HSEsol run on Mg4Sn3 (space group Immm), (100) surface, 6.5 Å film finished: computed band gap = 0.00 eV
HSE06 run on cubic ZrRuRhGa(110) (space group F4̄3m), 11.0-Å-thick slab finished: computed band gap = 0.00 eV
HSE06 run on orthorhombic La₃Al₂Sn₂(100) (space group Immm), 6.6-Å-thick slab finished: computed band gap = 0.00 eV
r2SCAN run on Hg2ZnSe3 (space group P3m1), (11-20) surface, 8.4 Å film finished: computed band gap = 1.18 eV
r2SCAN run on monoclinic In₂PAs(010) (space group Cm), 4.2-Å-thick slab finished: computed band gap = 1.97 eV
PBEsol run on orthorhombic Y₂IrNiAl(100) (space group Imm2), 8.3-Å-thick slab finished: computed band gap = 0.00 eV
PBEsol+D3(BJ) run on orthorhombic cadmium telluride (CdTe) (space group Pnma), (100) slab, 14.1-Å-thick slab finished: computed band gap = 0.76 eV [measured: bulk CdTe (F-43m): band gap 1.5 eV (bulk)]
r2SCAN run on tetragonal Ti₃Nb₂Ru₅(110) (space group P4/mmm), 8.7-Å-thick slab finished: computed band gap = 0.00 eV
mBEEF run on orthorhombic LiCaBi(010) (space group Pnma), 11.7-Å-thick slab finished: computed band gap = 0.68 eV
HSE06 run on monoclinic Sr₅Ga₂(001) (space group C2/c), 12.1-Å-thick slab finished: computed band gap = 0.00 eV
HISS run on hexagonal TaAl (space group P6₃/mmc) finished: computed band gap = 0.00 eV [measured: TaAl (phase not stated): band gap 0 eV (metallic, no gap)]
HSE06 run on trigonal RbCrSe₂ (space group P3̄m1) finished: computed band gap = 1.57 eV
GLLB-SC run on orthorhombic Mg₂CdS₃ (space group Fdd2) finished: computed band gap = 4.60 eV
HSE06 run on cubic Ti₃SnC (space group Pm3̄m) finished: computed band gap = 0.00 eV
HSE12s run on PtAl3 (space group Pnma) finished: computed band gap = 0.00 eV
HSE06 run on iridium (Ir), (0001)-oriented film, approx. thickness 13 Å, Pd instead of the outermost Ir finished: computed band gap = 0.00 eV
HSEsol+SOC run on hexagonal Zr₂PdAl₃(101̄0) (space group P6₃/mmc), 9.2-Å-thick slab finished: computed band gap = 0.00 eV
HISS run on CsSnS₃, (110)-oriented film, approx. thickness 7 Å, O instead of the outermost S finished: computed band gap = 3.60 eV
MS-PBEl run on orthorhombic Nb₆Mo₅Ru (space group Immm) finished: computed band gap = 0.00 eV
HSE06 run on orthorhombic Na₅InO₄ (space group Pmmn) finished: computed band gap = 3.30 eV
HSE06 run on monoclinic barium metavanadate (BaV₂O₆) (space group C2/m) finished: computed band gap = 4.47 eV
optB86b-vdW run on IrCu3 (space group P63/mmc), (10-10) surface, 13.4 Å film finished: computed band gap = 0.00 eV
HSE12+SOC run on MgYPt2 (space group P4/mmm) finished: computed band gap = 0.00 eV
HSE03 run on tetragonal IrNiCu₄(110) (space group P4/mmm), 9.2-Å-thick slab finished: computed band gap = 0.00 eV
HSE06 run on tetragonal Ba₃Al₂O₆ (space group I4/mmm) finished: computed band gap = 3.06 eV
HSE12s run on trigonal PtCoGe(112̄0) (space group P3m1), 4.0-Å-thick slab finished: computed band gap = 0.00 eV
r2SCAN run on cubic iron (Fe) (space group Fm3̄m), (111) slab, 5.9-Å-thick slab finished: computed band gap = 0.00 eV [measured: bulk Fe (Im-3m): band gap 0 eV (a metal, no gap)]
HSE06 run on tetragonal Mn₄RhCo₃(100) (space group I4/mmm), 4.0-Å-thick slab finished: computed band gap = 0.00 eV
HISS+SOC run on hexagonal Ca₃PtAl₃Sn₂ (space group P6̄2m) finished: computed band gap = 0.00 eV
PBEsol run on orthorhombic CrIr₅ (space group Cmmm) finished: computed band gap = 0.00 eV
AM05 run on tetragonal VWSn(101) (space group I4/mmm), 6.2-Å-thick slab finished: computed band gap = 0.00 eV
HSE06 run on monoclinic Bi₃AsS₃(010) (space group P2₁/m), 8.2-Å-thick slab finished: computed band gap = 1.02 eV